DFT results

Formula	Space group	Case	Theory	Remark	Result
Ga4BP5	R3m	(11-20) surface, 7.4 Å film	HISS	-	theoretical smallest direct gap 2.208 eV
CrRbS2O8	P-3	vanadium-on-S substitution, 1 in 6	hybrid DFT (HSE06)	-	theoretical widest gap near the Fermi level 3.597 eV; theoretical gap between filled and empty levels 0.951 eV; net spin moment of the cell 8 μB; largest spin moment on one atom 2.389 μB
GaIn4As3Sb2	Cm	-	DFT-PBEsol	-	formation energy -0.14 eV per atom
Rb2CaZn2Se4	C2/m	(010) surface, 8.2 Å film	BEEF-vdW	-	electron affinity 3.37 eV
Ga2Ir4TiHf	Cmmm	-	hybrid DFT (HSE06)	-	volume 14.9 Å³ per atom
Cu2GeTe3	Cm	Ir substituting for Ge, 1 in 5	DFT-PBEsol	-	density of states within about 0.4 eV of the Fermi level 0.305 states/eV per atom
SrCaPb2Te4	P2/m	Al substituting for Pb (site 1 of 2), 1 in 8	hybrid DFT (HSE06)	-	lattice constant a 7.960 Å; lattice constant b 4.596 Å; lattice constant c 8.009 Å; mean distance from the doped site to its 6 nearest neighbours 3.101 Å; change in volume per atom -1.498 %
BiMnO4	Cmmm	(010) face, 13.5 Å film	hybrid DFT (HSE06)	doubtful: it includes the strain energy of another functional's geometry	surface energy 0.75 J/m²
BiZn2Ti2La4As3O4	Fmm2	-	r2SCAN+D3(BJ)	doubtful: it includes the strain energy of another functional's geometry	formation energy -2.07 eV per atom
AgNiMg2	P4/mmm	(110) face, 15.2 Å film	mBEEF	doubtful: it includes the strain energy of another functional's geometry	surface energy 1.12 J/m²
CdAg2SiS3Se	Cm	-	hybrid DFT (HSE06)	-	lattice constant a 8.012 Å; lattice constant b 7.903 Å; lattice constant c 7.094 Å; density 4.736 g/cm³; mean distance to the nearest neighbour 2.315 Å; β of the conventional cell 123.9 °
NbYAsO	P4/nmm	(100) face, 9.8 Å film	DFT-PBEsol	-	density of states within about 0.2 eV of the Fermi level 0.455 states/eV per atom